| compound | symmetry | functional | n | birefringence magnitude |
|---|---|---|---|---|
| NaTaN2 | R-3m | r2SCAN, of the electrons alone, at long wavelengths | 2.784 | 1.105 |
| NaCN2H | Pbcm | r2SCAN, of the electrons alone, at long wavelengths | 1.574 | 0.290 |
| K3BC2N2 | No. 8 | r2SCAN, of the electrons alone, at long wavelengths | 1.789 | 0.341 |
| MoTeO6 | No. 7 | r2SCAN, of the electrons alone, at long wavelengths | 2.283 | 0.174 |